## amorphous InGaZnO4 (cooled at 270 K/ps), O atom (bonded to 2 Ga and 1 Zn; 2.54 Å from the defect) at interstitial H (charge -1; as a hydroxyl; nearest metals Zn at 2.5 Å, In at 2.7 Å, Ga at 2.9 Å, In at 3.0 Å and In at 3.0 Å)
DFT (r2SCAN) results
remark: not checked against measurements; a learned potential made the glass; it may ionize in a larger cell; metals trap two of the electrons, and in HSE06 such forms are almost never as stable as charge +1; without the cell's charged background, about 0.2 eV higher per unit of positive charge; with the core hole its sign may differ
O 1s binding energy shift in the initial-state approximation, relative to the O mean in the pristine film: 0.34 eV
initial-state ΔBE(O 1s) vs. the same atom without the defect: 0.06 eV